{"compound": "hexagonal ScAuGa (11-20)", "space_group": "P63/mmc", "system": "6.6 Å thick film", "method": "PBEsol", "surface energy per unit area [J m-2]": 1.6}
{"compound": "rhombohedral Li2BaCd2Ge2 (10-11)", "space_group": "R-3m", "system": "7.8 Å thick film", "method": "PBEsol", "surface energy per unit area [J m-2]": 0.8}
{"compound": "NbSn", "space_group": "Cmcm", "system": "(001) surface, 4.4 Å film", "method": "r2SCAN", "surface energy per unit area [J m-2]": 1.6}
{"compound": "orthorhombic CdHgOSe (100)", "space_group": "Pca21", "system": "10.0 Å thick film", "method": "LDA", "remark": "doubtful: it includes the strain energy of another functional's geometry", "surface energy per unit area [J m-2]": 0.5}
{"compound": "tetragonal Ta2Ru3Al (101)", "space_group": "P4/mmm", "system": "8.8 Å thick film", "method": "HSE06", "remark": "doubtful: it includes the strain energy of another functional's geometry", "surface energy per unit area [J m-2]": 3.1}
{"compound": "Pd7AlGe2", "space_group": "I4/mmm", "system": "(100) surface, 6.0 Å film", "method": "HISS", "remark": "doubtful: it includes the strain energy of another functional's geometry", "surface energy per unit area [J m-2]": 1.3}
{"compound": "Mg5Ag4Zn", "space_group": "P4/mmm", "system": "(110) surface, 9.4 Å film", "method": "PBEsol", "surface energy per unit area [J m-2]": 0.9}
{"compound": "orthorhombic HfTi2AlN (110)", "space_group": "Cmcm", "system": "11.9 Å thick film", "method": "r2SCAN", "surface energy per unit area [J m-2]": 2.4}
{"compound": "tetragonal HfTi4C5 (110)", "space_group": "I4/m", "system": "9.8 Å thick film", "method": "r2SCAN+D3(BJ)+SOC", "remark": "doubtful: it includes the strain energy of another functional's geometry", "surface energy per unit area [J m-2]": 3.1}
{"compound": "tetragonal La4Y4Sc (001)", "space_group": "I4/mmm", "system": "10.1 Å thick film", "method": "MACE-MPA-0 (machine-learned potential)", "surface energy per unit area [J m-2]": 0.8}
{"compound": "tetragonal YCuBC (100)", "space_group": "P4/nmm", "system": "5.3 Å thick film", "method": "LDA", "remark": "doubtful: it includes the strain energy of another functional's geometry", "surface energy per unit area [J m-2]": 2.3}
{"compound": "BaTiH4", "space_group": "R-3m", "system": "(11-20) surface, 6.9 Å film", "method": "HSE06", "remark": "doubtful: it includes the strain energy of another functional's geometry", "surface energy per unit area [J m-2]": -0.2}
{"compound": "cubic Nb3Al2C (001)", "space_group": "P4132", "system": "3.5 Å thick film", "method": "r2SCAN+rVV10", "surface energy per unit area [J m-2]": 2.9}
{"compound": "trigonal InSiO3 (11-20)", "space_group": "P-31m", "system": "9.5 Å thick film", "method": "HISS", "remark": "doubtful: it includes the strain energy of another functional's geometry", "surface energy per unit area [J m-2]": 1.0}
{"compound": "monoclinic MoNiB2 (010)", "space_group": "P21/m", "system": "4.5 Å thick film", "method": "HSE06", "remark": "doubtful: it includes the strain energy of another functional's geometry", "surface energy per unit area [J m-2]": 3.4}
{"compound": "rhombohedral Ta2VC2 (11-20)", "space_group": "R-3m", "system": "9.2 Å thick film", "method": "r2SCAN+SOC", "remark": "doubtful: it includes the strain energy of another functional's geometry", "surface energy per unit area [J m-2]": 3.6}
{"compound": "tetragonal Ti5Fe4Rh (110)", "space_group": "P4/mmm", "system": "4.2 Å thick film", "method": "PBEsol", "surface energy per unit area [J m-2]": 2.5}
{"compound": "monoclinic CoCuAl (100)", "space_group": "P21/m", "system": "15.4 Å thick film", "method": "r2SCAN+rVV10", "remark": "doubtful: it includes the strain energy of another functional's geometry", "surface energy per unit area [J m-2]": 2.1}
{"compound": "MgSc2SnO6", "space_group": "P-3m1", "system": "(10-10) surface, 8.7 Å film", "method": "HSE06", "surface energy per unit area [J m-2]": 0.8}
{"compound": "hexagonal lead sulphide (PbS)", "space_group": "P63/mmc", "system": "(11-20) surface, 8.1 Å thick film", "method": "revTPSS", "remark": "doubtful: it includes the strain energy of another functional's geometry", "surface energy per unit area [J m-2]": 0.3}
{"compound": "Ba2GaSe", "space_group": "Cmcm", "system": "(001) surface, 4.5 Å film", "method": "vdW-DF-cx", "remark": "doubtful: it includes the strain energy of another functional's geometry", "surface energy per unit area [J m-2]": 0.7}
{"compound": "hexagonal Ta3NbC2N2 (11-20)", "space_group": "P-6m2", "system": "7.4 Å thick film", "method": "PET-OMat-S (machine-learned potential)", "surface energy per unit area [J m-2]": 2.5}
{"compound": "IrCoGe2", "space_group": "Fm-3m", "system": "(110) surface, 4.2 Å film", "method": "PET-OMat-S (machine-learned potential)", "surface energy per unit area [J m-2]": 0.7}
{"compound": "orthorhombic Ag2HgGeSe2Te2 (110)", "space_group": "Fmm2", "system": "9.2 Å thick film", "method": "r2SCAN+rVV10", "surface energy per unit area [J m-2]": 0.4}